Computed values

Crystal; Symmetry; System; Theory; Remark; Result
orthorhombic YF3; -; Br-on-F substitution, on the 4c site with 3 Y + 8 F neighbours at a mean 2.63 Å; DD-RSH-CAM; a charge may not be stable; emission width at 300 K (electron capture at charge +1) 0.76 eV
rutile SnO2; P42/mnm; Se on O's site, neutral, Se relaxed off the site, 1e20 defects/cm³, averaged over directions; HSE06 (partly with r2SCAN force constants) + T-matrix and Boltzmann transport; the same calculation in r2SCAN missed its lab check; "lattice thermal conductivity at 300 K (free paths limited by boundaries to 20 nm) 9.91 W/(m K); lattice thermal conductivity at 300 K (free paths limited by boundaries to 100 nm) 16.8 W/(m K); lattice thermal conductivity at 300 K (free paths limited by boundaries to 1000 nm) 25.2 W/(m K)"
α-cristobalite SiO2(101) with a single-silanol density of 4.9 nm⁻²; -; "reaction Al-O-H* + SiH(NMe2)3 → Al-O-SiH(NMe2)2* + HNMe2 (next cycle's ligand exchange; following O-H* + AlMe3 → O-AlMe2* + CH4 and then O-AlMe2* + H2O → O-AlMe(OH)* + CH4 and then O-AlMe(OH)* + H2O → O-Al(OH)2* + CH4; the grafted Al is bonded to one O and one OH of the surface), 1.63 nm² cell"; r2SCAN+rVV10; the starting surface has a lower form; "length of the new Si-O bond in the product 1.64 Å; length of the new H-O bond in the product 0.98 Å"
HfO2/SiO2/(110) Si heterostructure; -; "O atom (bonded to 1 H at 0.97 Å and 3 Hf at 2.19 to 2.37 Å; bonded to the added H; 1.1 Å into the amorphous HfO2 from the SiO2/HfO2 interface nearest the channel's lower face) at interstitial H (charge +1; 1.2 Å into the amorphous HfO2 from the SiO2/HfO2 interface nearest the channel's lower face) in a stack"; HSE06; one small model of the interface; intrinsic-atomic-orbital (IAO) charge of O (ground state) -0.78 e